DFT results

When a neutral sulfur interstitial in BaCu3S3 (Pm-3n) (relative to the pure elements, supercell of 28 atoms) is calculated with vdW-DF-C09 (remark: doubtful: it includes the strain energy of another functional's geometry), the E_form is 0.29 eV.